third transition state in the aqueous cleavage of the Si-Si bond of SiH(OSiH3)2-SiH3 (a cluster model of silicon's native oxide) by water (helped by NH3), 3 further explicit waters, etchant at 1 mol/L, associative path; at this point: H transfer by ωB97M-V/SMD//B3LYP-D4 => IAO charge on the central Si atom 1.67 e, leaving Si atom charge (IAO) -0.09 e
intermediate in the aqueous cleavage of the Si-Sb bond of SiH2(OH)-SbH2 (a cluster model of antimony-doped silicon) by water (helped by H3PO4), 3 further explicit waters, etchant at 1 mol/L, direct path with no adduct; at this point: with the bond broken and a new group on the center by ωB97M-V/SMD//B3LYP-D4 => IAO charge on the central Si atom 1.38 e, leaving Sb atom charge (IAO) -0.48 e
the fourth transition state in the aqueous cleavage of the Si-Si bond of SiF3-Si(SiH3)(GeH3)2 (a cluster model of SiGe) by F⁻, 3 further explicit waters, etchant at 1 mol/L, associative path; at this point: H transfer by ωB97M-V/SMD//B3LYP-D4 => IAO charge on the central Si atom 2.05 e, leaving Si atom charge (IAO) -0.34 e
TS3, NH3-assisted Si-Ge hydrolysis of SiH(GeH3)(OH)-GeH3 (SiGe cluster), aq., 3 further explicit waters, etchant at 1 mol/L, associative path; at this point: H transfer by ωB97M-V/SMD//B3LYP-D4 => IAO charge on the central Si atom 1.23 e, leaving Ge atom charge (IAO) -0.10 e